DFT results

We ran r2SCAN+rVV10 on C14H12F2MgO6 in P2_1/c and found that its elastic constant C46 is 3.0 GPa.